crystal, case, functional, remark, most stable charge state for EF at the valence band maximum of monolayer MoS₂ [e], stable charge state with the Fermi level at the conduction band minimum of monolayer MoS₂ [e]
an S vacancy near the interface of amorphous Al2O3 on monolayer MoS2, "1.5 Å into the monolayer MoS2 from interface 1, at a site bonded to 3 Mo", r2SCAN+rVV10, one site in one model; shallow levels aren't counted; a broken-symmetry spin state, 0.00, -1